Relaxed structures from a DFT study of interstitial O near the interface of amorphous HfO2 on amorphous Al2O3

They can include metastable forms and reference structures, such as a clean host or a free molecule. Learned potentials proposed many of the starting structures, and made any amorphous part.

A periodic cell (Al104Hf80O317, charge +1, net moment 1 μB), relaxed in HSE06:
501
Lattice="11 11 0 -11 11 0 0 0 23.3476" pbc="T T T"
Al 3.307 7.156 0.035
Al 3.317 18.166 0.038
O 0.756 4.517 0.142
Hf 0.051 6.553 0.213
O 0.763 15.517 0.157
Hf 0.055 17.557 0.268
Hf 1.197 20.514 0.318
Hf 1.171 9.495 0.372
Hf -6.298 13.264 0.435
Hf 4.702 13.299 0.429
O -1.325 3.094 0.512
O 3.756 5.448 0.534
O -8.584 11.184 0.51
O 2.401 11.164 0.541
O -1.316 14.068 0.519
O 3.774 16.457 0.53
O -3.887 7.236 0.642
O 7.138 7.27 0.598
Hf -2.82 12.822 0.799
Hf 8.17 12.855 0.776
Hf 8.063 8.958 1.042
Hf -6.481 9.99 0.999
Hf 4.519 9.988 0.961
O -0.928 8.234 1.127
Hf -2.927 8.929 1.081
O -0.966 19.223 1.143
O 1.714 7.582 1.21
O 1.721 18.628 1.21
O 4.416 7.811 1.342
O -6.581 7.821 1.351
O -2.419 10.953 1.447
O 8.592 11.001 1.431
O -3.506 4.963 1.591
O -3.527 15.996 1.598
O 0.985 1.956 1.655
O 1.001 12.939 1.689
Hf 5.371 5.781 1.838
O -4.683 9.799 1.814
O 6.326 9.831 1.762
Hf -5.625 5.827 1.852
O -5.932 14.716 1.945
O 5.074 14.752 1.95
O -0.763 5.69 2.028
O -6.584 12.091 1.992
O 4.418 12.13 1.986
O -0.809 16.623 2.01
Hf 0.077 3.778 2.134
Hf 0.078 14.767 2.141
O 0.827 20.951 2.302
O 0.884 9.803 2.379
O 3.441 9.915 2.639
O -3.914 12.743 2.6
O 7.053 12.768 2.575
O -7.621 9.906 2.651
Hf -8.672 11.72 2.724
Hf 2.38 11.71 2.734
O 1.651 15.443 3.033
O 1.657 4.368 3.055
Hf 2.931 7.978 3.091
Hf -0.292 8.189 3.117
O 8.464 9.087 3.132
Hf 2.89 18.98 3.119
Hf -0.37 19.461 3.121
O -2.536 8.98 3.15
Hf -2.559 5.256 3.342
Hf 7.389 10.909 3.34
Hf -2.532 16.292 3.345
O 3.9 17.259 3.313
O 3.944 6.266 3.353
Hf -3.619 10.861 3.371
O -1.436 3.495 3.533
O -4.386 6.438 3.509
O -1.455 14.485 3.505
O -4.403 17.477 3.458
Hf 5.326 13.613 3.643
Hf -5.691 13.597 3.668
O 1.254 7.082 3.794
O 1.116 18.305 3.791
O -7.525 12.806 4.094
O 3.505 12.829 4.105
O -1.541 18.035 4.126
O -1.53 6.923 4.203
O -3.885 3.948 4.342
O -3.926 14.943 4.295
O -1.985 11.483 4.409
O 8.98 11.57 4.45
O -9.741 11.841 4.421
O 1.32 11.786 4.426
Hf 2.598 5.116 4.584
O 6.317 9.746 4.628
O -6.492 15.223 4.557
O 4.575 15.228 4.584
Hf 2.688 16.046 4.567
Hf -3.472 7.916 4.748
Hf 7.523 7.978 4.698
O -4.608 9.688 4.729
O -7.694 8.431 5.001
O 3.287 8.494 4.967
O -0.163 9.046 4.958
Hf -2.589 13.441 4.954
O -0.251 20.182 5.01
O -4.49 12.473 5.069
O 6.489 12.558 5.137
Hf 8.436 13.497 5.061
Hf -0.197 11.018 5.412
Hf -5.186 16.569 5.424
Hf 10.77 11.13 5.497
O 1.91 14.463 5.523
O -3.136 17.012 5.537
O 1.915 3.507 5.606
Hf -5.177 5.517 5.615
O -3.151 5.989 5.692
O 5.826 7.56 5.836
O -5.184 7.516 5.891
Hf 4.711 9.265 6.013
Hf -8.342 12.57 6.039
O -0.661 12.972 6.046
O -0.748 16.139 6.036
O 1.571 17.052 6.041
Hf -0.19 18.197 5.97
Hf -0.298 7.157 6.107
Hf -6.288 9.255 6.06
O -6.788 11.201 6.064
O 4.198 11.234 6.078
Hf 2.64 12.576 6.054
O -0.698 2.047 6.18
O -0.756 5.11 6.207
O 1.509 6.032 6.196
O -2.401 8.598 6.245
O 8.461 8.738 6.209
O 4.011 5.677 6.642
O -6.631 13.698 6.729
O 3.974 16.593 6.717
O -9.571 11.001 6.8
O 1.448 10.957 6.796
O -2.722 14.176 6.781
O -2.765 3.22 6.903
O 4.314 13.774 6.856
Hf 0.768 15.168 7.013
Hf 0.829 4.143 7.181
Hf 5.663 12.268 7.172
Hf -5.341 12.207 7.278
O -4.544 15.941 7.259
Hf -2.441 16.147 7.3
O 1.073 19.212 7.311
Hf -2.466 5.147 7.446
O 1.055 8.155 7.394
O -1.047 10.608 7.373
O 9.937 10.649 7.449
O -4.591 4.966 7.474
O -3.233 11.837 7.48
O 7.757 11.889 7.49
Hf -3.026 9.844 7.59
Hf 7.953 9.907 7.627
O -5.048 10.101 7.683
O 5.909 10.173 7.678
O -1.299 18.015 7.702
Hf 2.708 17.961 7.733
O 1.704 2.383 7.845
Hf 2.683 6.92 7.784
O 1.622 13.415 7.79
O -1.299 6.959 7.869
O -7.199 8.697 7.905
O 3.825 8.655 7.887
Hf -1.48 12.762 7.934
Hf -1.524 1.834 8.093
Hf -6.213 15.179 8.052
Hf 0.7 9.937 8.349
O -0.845 14.803 8.31
Hf 4.771 15.155 8.342
O 1.535 16.385 8.428
Hf 0.694 20.938 8.35
O -0.82 3.829 8.517
O 2.045 5.094 8.508
O -7.028 11.797 8.618
O 3.896 11.853 8.672
O 5.935 13.509 8.83
O -4.977 13.62 8.816
O 0.111 11.78 9.332
O -2.511 16.538 9.33
O 4.137 16.944 9.306
O 0.015 0.872 9.394
O 4.588 5.743 9.448
O -2.562 9.27 9.392
O 8.458 9.265 9.399
Hf 4.341 10.03 9.41
O -2.695 5.573 9.467
Hf -6.671 10.026 9.515
O -7.285 14.24 9.545
Hf 2.187 12.703 9.618
O 3.248 14.523 9.608
O 2.167 10.337 9.72
O -8.863 10.395 9.728
Hf -8.767 12.667 9.684
Hf -1.543 18.34 9.763
Hf -1.554 7.344 9.877
O 0.123 8.586 9.932
O -1.947 13.077 9.856
O 0.046 19.658 9.89
O 2.579 7.107 9.968
O 5.867 8.554 9.993
O 8.768 13.186 9.97
O 2.297 18.316 9.966
O -5.22 8.542 10.075
Hf -1.409 15.036 10.306
Hf 2.257 16.209 10.3
O 5.918 11.025 10.416
O -5.12 11.119 10.421
Hf -1.697 4.094 10.515
Hf 2.898 4.911 10.463
O 0.876 14.725 10.493
O 1.474 3.552 10.579
Hf 4.597 7.309 10.793
Hf 5.505 13.022 10.774
Hf -5.619 13.246 10.779
Hf -6.498 7.205 10.885
O -3.576 14.736 10.853
O 5.506 15.035 10.895
O -0.509 16.976 10.94
O -0.601 5.902 10.993
Hf -3.77 9.708 11.057
Hf 7.314 9.658 11.076
O 3.663 9.074 11.234
Hf -0.814 11.908 11.242
O -7.362 12.321 11.242
O 3.65 12.5 11.236
Hf -0.788 0.911 11.301
O -7.392 9.008 11.281
Hf 1.536 8.996 11.368
O -2.657 18.792 11.422
Hf 1.497 19.903 11.377
O -2.614 7.908 11.494
O 1.227 12.455 11.623
O 1.216 1.375 11.729
O -2.707 11.303 11.743
O -6.368 14.967 11.716
O 8.284 11.303 11.787
O -3.004 15.457 11.774
O -0.741 2.904 11.916
O -0.906 13.832 11.999
O 3.212 16.96 12.02
O -2.917 4.444 12.056
O -4.909 6.548 12.069
O -0.017 10.138 12.072
O -0.059 21.109 12.091
Al 0.968 3.198 12.213
Al -4.637 4.794 12.153
O 3.417 6.072 12.21
O 5.967 6.597 12.178
Al 0.832 14.194 12.201
O -4.608 12.993 12.629
O 6.419 13.058 12.643
Al -0.292 6.203 12.703
Al 2.709 12.222 12.734
Al -0.296 17.199 12.69
O 1.029 7.464 12.763
Al -8.283 12.158 12.769
O 1.046 18.417 12.792
Al 5.108 5.199 12.856
Al -3.528 7.371 12.944
Al -3.533 18.277 12.915
O -4.161 9.135 12.982
O 6.931 9.083 12.994
O 0.792 4.832 13.067
O 0.659 15.771 13.077
O 2.103 10.439 13.217
O -8.913 10.413 13.275
Al -2.951 12.343 13.255
Al 8.081 12.36 13.298
O 2.248 2.872 13.427
O 2.201 13.908 13.358
O -2.027 17.11 13.418
O -1.936 6.284 13.535
Al 2.48 6.736 13.598
O -1.169 11.82 13.604
O 9.876 11.864 13.587
Al 2.698 17.593 13.63
O -6.804 11.63 13.704
O 4.203 11.646 13.65
Al 0.295 10.7 13.849
O -4.485 4.572 13.921
Al -10.688 10.693 13.856
O -4.543 15.513 13.943
Al -2.696 4.567 13.983
O -7.501 8.175 14.011
O 3.459 8.161 14.062
Al -5.398 12.537 14.145
Al 5.595 12.553 14.144
Al -2.8 15.553 14.107
O -2.363 2.841 14.229
O -2.411 13.844 14.203
Al -7.444 9.999 14.3
Al 3.561 10.017 14.272
O 4.472 5.713 14.507
O -3.988 11.481 14.523
O 7.001 11.484 14.502
O 4.328 16.839 14.489
Al 6.819 9.715 14.639
Al 1.552 4.091 14.687
O -4.255 7.312 14.714
O 6.753 7.273 14.734
Al -4.192 9.715 14.656
Al 1.489 15.081 14.669
Al -0.778 2.146 14.898
O 0.836 12.196 14.892
Al -0.822 13.135 14.876
O 0.842 1.183 14.95
Al -6.13 7.509 15.004
Al 4.878 7.507 15.009
O 1.995 5.857 15.084
O 1.902 16.831 15.074
O 5.157 9.465 15.23
O -0.218 9.645 15.179
Al 5.307 15.576 15.171
O -0.267 20.655 15.181
O -0.162 3.843 15.303
O -5.843 9.479 15.291
O -0.207 14.815 15.332
O 5.185 13.754 15.413
Al -5.586 15.469 15.356
O -5.77 13.678 15.52
O -2.808 9.18 15.628
O 8.161 9.188 15.66
O -2.595 5.202 15.797
O -7.918 10.809 15.825
O 3.074 10.821 15.788
O -2.633 16.176 15.84
Al -2.816 7.306 15.878
Al -2.857 18.343 15.936
O 2.405 3.206 16.015
Al 2.164 12.348 16.033
O 2.366 14.195 15.986
Al -8.805 12.346 16.054
O -1.076 18.079 16.146
O -1.037 7.088 16.19
Al -1.717 10.423 16.349
O -1.409 12.229 16.277
O 9.577 12.225 16.267
Al -0.768 5.197 16.426
Al 9.285 10.426 16.355
Al -0.786 16.182 16.431
Al 0.036 8.471 16.484
Al 0.013 19.46 16.465
O -6.736 7.309 16.664
O 4.297 7.261 16.658
Al 2.285 6.263 16.832
Al 2.247 17.26 16.803
O 5.805 15.882 16.89
Al 4.302 10.325 17.034
O -5.138 15.876 17.004
O 1.61 7.931 17.145
Al -6.691 10.268 17.05
O 1.578 18.927 17.136
Al 5.495 13.374 17.182
Al -3.406 4.695 17.329
O 0.724 5.509 17.34
Al -5.479 13.292 17.289
O 5.328 11.692 17.431
O -3.759 13.836 17.44
O 7.227 13.866 17.361
Al -3.353 15.661 17.422
O 0.677 16.526 17.359
O -3.672 7.127 17.461
Al 8.493 12.672 17.55
O -3.672 18.139 17.514
O -0.65 9.723 17.607
O -2.986 10.991 17.618
O 8.001 10.995 17.616
O -5.642 11.616 17.557
Al -2.467 12.659 17.586
O -0.669 20.7 17.611
O 2.478 12.543 17.74
Al 2.542 3.38 17.804
Al -5.418 7.572 17.789
Al 5.579 7.584 17.82
O -8.475 12.546 17.759
Al 2.515 14.379 17.779
O -1.41 4.397 17.933
O 3.191 5.157 17.92
O -1.451 15.383 17.945
O 3.152 16.161 17.887
O -5.525 9.269 18.015
O 5.481 9.303 17.975
O -8.082 10.058 18.227
O 2.927 10.076 18.213
O 4.383 14.157 18.411
Al 4.885 4.957 18.533
O -6.592 14.141 18.466
Al 4.858 15.966 18.458
Al -4.239 10.317 18.635
Al 6.789 10.294 18.649
Al 2.085 8.661 18.692
Al 2.071 19.644 18.69
O 1.157 3.535 18.942
O 1.139 14.54 18.935
Al 0.15 5.038 19.015
Al 0.149 16.052 19.038
O -1.87 2.063 19.113
O -3.394 5.139 19.067
O -3.378 16.136 19.148
O -5.724 6.565 19.165
O 5.289 6.578 19.203
Al -0.33 10.382 19.226
O -1.837 13.047 19.156
Al -0.329 21.381 19.217
Al -3.014 7.005 19.251
Al -8.329 11.502 19.269
Al 2.654 11.516 19.259
Al -3.016 17.996 19.303
O -3.402 8.9 19.444
O -1.297 6.909 19.496
O 7.578 8.89 19.473
O -10.163 11.639 19.532
O 0.832 11.641 19.549
O -1.297 17.908 19.526
Al -2.194 3.852 19.569
Al -2.181 14.831 19.624
O 0.651 8.992 19.664
O 0.641 19.991 19.674
O 1.099 6.256 19.961
O 3.033 7.93 19.954
O 1.097 17.259 19.982
O 3.022 18.926 19.959
O -4.306 11.433 20.107
O 6.676 11.432 20.091
Al 0.977 2.305 20.194
Al 0.967 13.314 20.2
O -8.275 12.989 20.307
O 2.723 13.006 20.281
O -5.666 15.44 20.312
O 5.325 15.441 20.269
Al -0.017 7.56 20.445
O -1.559 10.763 20.397
O 9.43 10.789 20.367
Al -7.048 14.203 20.433
Al 3.947 14.223 20.402
O -0.746 4.227 20.538
O -7.233 10.65 20.548
O 3.752 10.653 20.543
Al -2.737 12.259 20.533
Al 8.247 12.285 20.5
Al -0.014 18.564 20.475
O -0.725 15.221 20.557
Al 2.673 6.321 20.788
O 7.806 14.041 20.816
Al 2.675 17.325 20.803
O -3.178 14.021 20.86
Al -5.282 6.108 20.967
Al 5.721 6.107 21.011
O -3.76 7.022 20.963
O -3.76 18.029 21.011
O 2.962 4.543 21.126
Al -7.031 8.891 21.143
O 2.96 15.546 21.133
Al -3.761 8.764 21.157
Al 7.217 8.772 21.187
Al 3.951 8.899 21.158
Al -5.72 11.295 21.263
Al 5.257 11.323 21.251
O -5.944 13.247 21.449
O 5.045 13.258 21.42
O -5.351 9.382 21.522
O 5.629 9.394 21.555
Al 6.372 14.504 21.618
O -6.686 6.975 21.713
O 4.308 6.976 21.727
Al -4.614 14.491 21.659
O 0.476 2.426 21.906
O 0.481 13.415 21.921
Al -1.463 10.613 22.143
Al 9.541 10.658 22.113
O 0.065 8.083 22.152
O 0.08 19.092 22.182
Al -0.625 3.875 22.344
O -2.512 12.009 22.305
O 8.493 12.051 22.277
O -4.587 5.115 22.38
O 1.939 6.36 22.439
O -2.63 9.301 22.422
O 8.375 9.347 22.404
Al -0.612 14.875 22.369
O -4.585 16.108 22.417
O 1.943 17.364 22.459
O -1.559 5.536 22.724
O -1.544 16.539 22.729
O -7.876 8.968 22.797
O 3.099 8.962 22.804
Al 2.51 4.569 22.904
O 0.068 10.943 22.903
O -10.915 10.957 22.852
Al 2.515 15.576 22.913
O -5.816 11.375 23.038
O 5.153 11.409 23.024
O -8.162 13.811 23.229
O 2.83 13.811 23.239
Al 1.355 1.574 23.268
Al -3.222 5.722 23.336
Al 1.348 12.561 23.293
O -4.37 13.72 23.303
O 6.621 13.742 23.271
Al -3.205 16.736 23.345

A periodic cell (Al104Hf80O317), relaxed in HSE06:
501
Lattice="11 11 0 -11 11 0 0 0 23.3476" pbc="T T T"
Al 3.316 7.165 0.044
Al 3.323 18.17 0.036
O 0.765 4.519 0.155
Hf 0.056 6.559 0.241
O 0.771 15.524 0.154
Hf 0.063 17.564 0.257
Hf 1.202 20.519 0.331
Hf 1.189 9.513 0.356
Hf -6.283 13.272 0.437
Hf 4.708 13.286 0.425
O -1.32 3.09 0.519
O 3.762 5.457 0.544
O -8.578 11.186 0.512
O 2.411 11.181 0.518
O -1.311 14.084 0.515
O 3.777 16.46 0.531
O -3.869 7.252 0.63
O 7.153 7.279 0.594
Hf -2.813 12.834 0.784
Hf 8.175 12.85 0.774
Hf -6.466 9.991 0.996
Hf 4.537 9.992 0.975
O -0.932 8.229 1.147
Hf -2.92 8.947 1.083
Hf 8.083 8.963 1.054
O -0.942 19.237 1.143
O 1.724 7.611 1.22
O 1.73 18.627 1.207
O -6.569 7.819 1.349
O 4.431 7.81 1.351
O -2.404 10.969 1.429
O 8.601 10.998 1.429
O -3.512 4.979 1.598
O -3.519 16.005 1.594
O 1.001 1.957 1.667
O 1.009 12.955 1.676
Hf -5.616 5.812 1.845
Hf 5.385 5.789 1.84
O -4.672 9.81 1.823
O 6.337 9.825 1.785
O -5.924 14.727 1.942
O 5.076 14.738 1.941
O -0.78 5.653 2.02
O -6.581 12.099 1.992
O 4.42 12.11 1.977
O -0.796 16.64 2.007
Hf 0.087 3.775 2.15
Hf 0.092 14.78 2.144
O 0.865 9.886 2.349
O 0.846 20.943 2.315
O -7.602 9.907 2.645
O 3.42 9.909 2.628
O -3.933 12.751 2.551
O 7.059 12.761 2.569
Hf -8.655 11.717 2.733
Hf 2.367 11.712 2.724
O 1.654 4.401 3.073
Hf 2.947 7.972 3.106
Hf -0.288 8.3 3.133
O 8.485 9.081 3.14
O 1.653 15.442 3.06
Hf 2.924 18.976 3.117
Hf -0.331 19.422 3.127
O -2.511 9.034 3.155
Hf -2.53 5.277 3.349
Hf -2.522 16.298 3.343
O 3.933 17.257 3.332
O 3.961 6.262 3.369
Hf -3.61 10.9 3.379
Hf 7.405 10.911 3.356
O -1.428 3.499 3.544
O -4.375 6.465 3.494
O -1.443 14.498 3.508
O -4.386 17.491 3.457
Hf 5.331 13.608 3.647
Hf -5.682 13.592 3.659
O 1.234 7.162 3.801
O 1.165 18.271 3.788
O -7.514 12.807 4.1
O 3.513 12.809 4.101
O -1.516 18.023 4.136
O -1.498 6.969 4.173
O -3.889 3.948 4.32
O -3.913 14.951 4.287
O -1.963 11.531 4.4
O 9.004 11.565 4.446
O -9.718 11.833 4.432
O 1.311 11.819 4.42
Hf 2.63 5.097 4.613
O -6.476 15.212 4.564
O 4.566 15.223 4.566
Hf 2.676 16.073 4.605
Hf -3.436 7.949 4.736
Hf 7.547 7.98 4.711
O -4.583 9.713 4.733
O 6.36 9.751 4.669
O -7.665 8.444 4.992
O 3.319 8.505 4.97
O -0.164 9.108 4.984
O -4.46 12.471 5.015
Hf -2.576 13.47 4.977
O -0.217 20.166 5.003
O 6.509 12.542 5.121
Hf 8.443 13.493 5.053
Hf -0.196 11.075 5.439
Hf -5.179 16.576 5.418
Hf -5.151 5.554 5.503
Hf 10.791 11.117 5.499
O -3.125 17.011 5.534
O 1.93 3.498 5.615
O -3.105 5.984 5.607
O 1.911 14.486 5.562
O 5.85 7.565 5.848
O -5.14 7.538 5.878
Hf 4.729 9.267 6.047
Hf 2.649 12.585 6.043
Hf -0.206 18.191 6.008
Hf -0.258 7.175 6.089
Hf -6.267 9.257 6.07
O -6.764 11.204 6.06
O 4.197 11.227 6.127
Hf -8.326 12.559 6.057
O -0.644 13.02 6.089
O -0.749 16.122 6.063
O 1.548 17.058 6.093
O -0.683 2.036 6.171
O -0.726 5.126 6.186
O 1.533 6.046 6.19
O 8.52 8.685 6.235
O -2.391 8.608 6.253
O 4.016 5.682 6.628
O 3.985 16.622 6.646
O -6.62 13.698 6.735
O -9.557 10.989 6.811
O 1.454 10.978 6.796
O 4.336 13.749 6.779
O -2.73 14.19 6.804
O -2.737 3.229 6.885
Hf 0.748 15.14 7.077
Hf 0.843 4.146 7.189
Hf 5.686 12.266 7.206
O -4.551 15.936 7.236
Hf -5.342 12.211 7.315
Hf -2.449 16.157 7.308
O 1.078 19.214 7.336
O -4.555 5.004 7.361
Hf -2.443 5.162 7.407
O 1.075 8.18 7.391
O -1.042 10.634 7.393
O 9.953 10.643 7.438
O -3.234 11.846 7.433
O 7.78 11.888 7.487
Hf -3.017 9.861 7.591
Hf 7.979 9.899 7.62
O -5.039 10.105 7.7
O 5.942 10.169 7.69
O -1.26 17.974 7.741
Hf 2.696 6.935 7.796
O 1.667 13.406 7.817
Hf 2.699 17.972 7.759
O 1.71 2.383 7.853
O -1.273 6.967 7.85
O -7.18 8.694 7.906
O 3.839 8.668 7.904
Hf -1.5 12.792 7.981
Hf -1.502 1.837 8.086
Hf -6.208 15.189 8.056
Hf 4.789 15.193 8.158
Hf 0.707 9.966 8.354
O -0.883 14.818 8.413
Hf 0.698 20.946 8.376
O -0.81 3.841 8.503
O 2.063 5.095 8.497
O 1.676 16.281 8.452
O -7.038 11.791 8.601
O 4.041 11.92 8.766
O -4.969 13.629 8.822
O 6.016 13.624 8.765
O -2.675 16.604 9.3
O 4.268 16.918 9.29
O 0.02 0.857 9.388
O -2.692 5.582 9.434
O 4.586 5.761 9.441
O -2.553 9.289 9.396
O 8.463 9.275 9.395
Hf 4.36 10.06 9.449
O 0.078 11.827 9.354
Hf -6.658 10.038 9.528
O -7.268 14.25 9.549
O 3.507 14.416 9.551
O -8.851 10.393 9.742
O 2.17 10.402 9.708
Hf -8.731 12.68 9.701
Hf 2.163 12.746 9.696
Hf -1.561 18.305 9.79
Hf -1.55 7.354 9.862
O 0.129 8.604 9.921
O -2.1 13.029 9.859
O 2.373 18.256 9.934
O 0.069 19.614 9.899
O 2.571 7.11 9.957
O 5.852 8.585 10.009
O 8.8 13.192 9.959
O -5.198 8.557 10.074
Hf 2.5 16.105 10.29
O -5.11 11.135 10.415
Hf -1.826 15.03 10.39
Hf -1.712 4.102 10.508
Hf 2.905 4.918 10.468
O 5.907 11.066 10.463
O 1.274 14.566 10.537
O 1.482 3.561 10.575
Hf 5.351 13.103 10.652
Hf 4.581 7.327 10.796
Hf -5.549 13.321 10.837
Hf -6.451 7.215 10.878
O -0.637 16.872 10.94
O -0.608 5.91 10.984
O -3.728 14.715 11.021
Hf -3.76 9.726 11.064
Hf 7.308 9.69 11.078
O 5.403 15.036 11.082
O 3.634 9.089 11.235
Hf -0.852 11.934 11.248
Hf -0.782 0.923 11.298
O -7.382 8.997 11.28
O -7.325 12.347 11.256
O 3.562 12.472 11.281
Hf 1.51 9.019 11.388
O -2.678 18.814 11.413
Hf 1.5 19.887 11.382
O -2.601 7.916 11.49
O 1.233 1.382 11.717
O 1.148 12.396 11.729
O -6.439 14.985 11.743
O -2.735 11.312 11.786
O 8.305 11.31 11.772
O -0.733 2.92 11.904
O -0.88 13.902 11.88
O -3.089 15.624 11.957
O 3.253 16.972 12.025
O -2.918 4.454 12.059
O -4.885 6.56 12.088
O -0.067 10.122 12.073
O -0.047 21.109 12.077
Al 0.973 3.206 12.208
Al -4.634 4.801 12.223
O 3.391 6.098 12.206
O 5.913 6.637 12.205
Al 0.848 14.2 12.197
O 6.379 13.033 12.592
Al -0.294 6.21 12.694
O -4.653 12.957 12.704
Al -0.323 17.168 12.664
O 1.017 7.475 12.762
Al -8.273 12.161 12.764
Al 2.657 12.207 12.788
O 1.035 18.387 12.751
Al 5.082 5.213 12.869
Al -3.509 7.383 12.947
Al -3.545 18.284 12.898
O -4.15 9.141 12.989
O 6.922 9.098 12.989
O 0.79 4.84 13.064
O 0.653 15.763 13.08
O 2.071 10.402 13.236
O -8.92 10.406 13.273
Al -2.986 12.337 13.293
Al 8.041 12.373 13.261
O 2.232 2.871 13.439
O 2.195 13.905 13.389
O -1.93 6.29 13.541
O -2.027 17.187 13.453
Al 2.468 6.737 13.606
O -1.168 11.857 13.585
O 9.876 11.87 13.569
Al 2.691 17.582 13.622
O -6.828 11.616 13.735
O 4.158 11.638 13.685
Al 0.272 10.706 13.838
Al 0.304 21.692 13.848
Al -2.865 15.536 13.929
O -4.453 4.591 13.972
Al -2.672 4.57 13.998
O -7.522 8.166 14.023
O -4.622 15.484 13.966
O 3.442 8.161 14.077
Al 5.572 12.554 14.096
O -2.369 2.837 14.212
Al -5.426 12.505 14.209
O -2.419 13.846 14.183
Al -7.468 9.988 14.313
Al 3.536 10.007 14.291
O 4.421 5.715 14.52
O 6.983 11.49 14.487
O 4.332 16.831 14.49
Al 6.806 9.719 14.637
O -3.997 11.462 14.577
Al 1.534 4.093 14.689
O -4.254 7.331 14.723
O 6.717 7.274 14.723
Al -4.2 9.69 14.674
Al 1.485 15.071 14.672
Al -0.792 2.137 14.886
O 0.83 12.185 14.898
Al -0.833 13.147 14.873
O 0.832 1.177 14.958
Al -6.14 7.501 15.008
Al 4.865 7.505 15.01
O 1.96 5.865 15.092
O 1.902 16.823 15.071
O 5.144 9.469 15.246
O -0.247 9.654 15.176
Al 5.302 15.567 15.18
O -0.273 20.648 15.171
O -0.18 3.844 15.301
O -5.859 9.472 15.299
O -0.204 14.802 15.334
O 5.179 13.749 15.398
Al -5.645 15.456 15.37
O 8.152 9.172 15.644
O -5.816 13.659 15.56
O -2.814 9.172 15.651
O -2.586 5.207 15.813
O -7.938 10.796 15.842
O 3.042 10.797 15.811
O -2.656 16.179 15.791
Al -2.816 7.303 15.891
Al -2.864 18.294 15.891
O 2.385 3.211 16.022
Al 2.153 12.339 16.043
O 2.361 14.188 15.998
Al -8.815 12.344 16.057
O -1.08 18.072 16.147
O -1.036 7.092 16.202
Al 9.271 10.412 16.338
O -1.426 12.229 16.265
O 9.559 12.216 16.254
Al -0.765 5.199 16.438
Al -1.724 10.424 16.351
Al -0.815 16.175 16.398
Al 0.033 8.481 16.481
Al 0.001 19.453 16.459
O -6.733 7.303 16.669
O 4.282 7.265 16.664
Al 2.282 6.268 16.835
Al 2.219 17.245 16.802
O 5.799 15.878 16.898
Al 4.302 10.313 17.032
O -5.161 15.874 17.004
Al -6.699 10.257 17.058
O 1.57 18.92 17.135
O 1.602 7.935 17.15
Al 5.486 13.369 17.167
Al -3.412 4.692 17.335
Al -5.493 13.283 17.316
O 0.653 16.516 17.345
O 0.724 5.51 17.356
O 5.311 11.691 17.429
O -3.776 13.832 17.442
O 7.22 13.864 17.357
Al -3.365 15.663 17.382
O -3.673 7.119 17.472
Al 8.481 12.662 17.54
O -3.675 18.133 17.494
O -0.648 9.733 17.608
O -2.991 10.992 17.625
O 7.991 10.985 17.607
O -5.653 11.605 17.578
Al -2.477 12.662 17.578
O -0.675 20.703 17.601
Al 2.534 3.383 17.808
Al -5.419 7.564 17.793
Al 5.581 7.579 17.809
O -8.476 12.547 17.763
O 2.464 12.538 17.751
Al 2.504 14.375 17.784
O -1.404 4.394 17.945
O 3.189 5.157 17.923
O -1.474 15.371 17.918
O 3.137 16.16 17.891
O -5.529 9.261 18.023
O 5.482 9.298 17.984
O -8.089 10.053 18.238
O 2.934 10.069 18.23
O 4.377 14.156 18.411
Al 4.883 4.96 18.539
O -6.602 14.141 18.487
Al 4.845 15.963 18.457
Al -4.245 10.315 18.636
Al 2.081 8.66 18.699
Al 6.798 10.277 18.651
Al 2.064 19.636 18.688
O 1.125 14.543 18.937
O 1.158 3.535 18.956
Al 0.147 5.038 19.028
Al 0.127 16.059 19.026
O -1.876 2.054 19.103
O -3.391 5.135 19.074
O -1.835 13.043 19.145
O -3.392 16.134 19.121
O -5.732 6.557 19.17
O 5.288 6.584 19.203
Al -0.331 10.382 19.229
Al -0.332 21.381 19.207
Al -3.012 7.002 19.257
Al -8.332 11.502 19.273
Al 2.657 11.513 19.266
Al -3.013 17.983 19.279
O -3.404 8.899 19.447
O -1.297 6.904 19.511
O 7.6 8.879 19.467
O -10.167 11.638 19.536
O -1.29 17.876 19.505
Al -2.193 3.842 19.57
O 0.834 11.635 19.562
Al -2.197 14.83 19.599
O 0.644 8.989 19.67
O 0.629 19.984 19.665
O 1.094 6.251 19.982
O 3.025 7.928 19.966
O 1.099 17.254 19.973
O 3.017 18.929 19.963
O -4.309 11.431 20.108
O 6.682 11.423 20.087
Al 0.973 2.303 20.204
Al 0.965 13.314 20.195
O -8.28 12.984 20.319
O 2.722 13.008 20.283
O -5.674 15.448 20.318
O 5.33 15.435 20.274
O -1.565 10.763 20.392
O 9.431 10.785 20.365
Al -7.056 14.205 20.437
Al 3.951 14.218 20.402
O -0.747 4.213 20.547
Al -0.018 7.559 20.461
Al -2.74 12.262 20.52
Al 8.249 12.279 20.496
O -0.748 15.225 20.547
Al -0.019 18.554 20.463
O -7.231 10.651 20.551
O 3.754 10.654 20.555
Al 2.67 6.322 20.803
O -3.198 14.019 20.831
O 7.804 14.032 20.813
Al 2.675 17.325 20.796
Al -5.28 6.103 20.968
Al 5.725 6.114 21.008
O -3.761 7.023 20.965
O -3.746 18.021 21
O 2.958 4.545 21.138
Al -7.03 8.892 21.145
O 2.966 15.548 21.128
Al -3.761 8.765 21.161
Al 7.234 8.762 21.182
Al 3.959 8.897 21.157
Al 5.269 11.313 21.249
Al -5.72 11.3 21.265
O -5.948 13.25 21.449
O 5.049 13.25 21.422
O -5.351 9.383 21.53
O 5.643 9.385 21.533
Al -4.619 14.5 21.648
Al 6.376 14.502 21.619
O -6.682 6.976 21.712
O 4.312 6.978 21.731
O 0.483 2.426 21.919
O 0.485 13.429 21.915
Al -1.462 10.626 22.138
Al 9.546 10.653 22.11
O 0.071 8.086 22.168
O 0.073 19.082 22.168
O -2.504 12.026 22.29
O 8.499 12.048 22.274
Al -0.617 3.879 22.357
O -4.578 5.115 22.384
O -2.627 9.312 22.422
O 8.381 9.343 22.407
Al -0.612 14.884 22.361
O -4.581 16.115 22.414
O 1.944 6.367 22.457
O 1.95 17.368 22.453
O -1.548 5.542 22.728
O -1.538 16.546 22.725
O -7.871 8.971 22.799
O 3.12 8.968 22.809
Al 2.516 4.575 22.917
O 0.076 10.95 22.883
O -10.913 10.95 22.854
Al 2.522 15.58 22.908
O -5.803 11.382 23.04
O 5.183 11.396 23.024
O -8.151 13.817 23.239
O 2.841 13.818 23.232
Al 1.371 1.581 23.278
Al -3.213 5.729 23.34
Al 1.357 12.577 23.281
O -4.364 13.734 23.288
O 6.626 13.74 23.27
Al -3.199 16.743 23.339
